Computed values

r²SCAN run on Ba_i in amorphous La2O3, q = +2 e, averaged over the simulation cells (remark: a learned potential made the glass) finished: Bader charge of Ba at the transition state of migration = 1.46 e, total spin magnetic moment at the top of the migration barrier = 0.0 μB, Ba nearest-neighbor distance at the top of the migration barrier = 2.42 Å, E_strain(TS) of the amorphous host, migration = 3.59 eV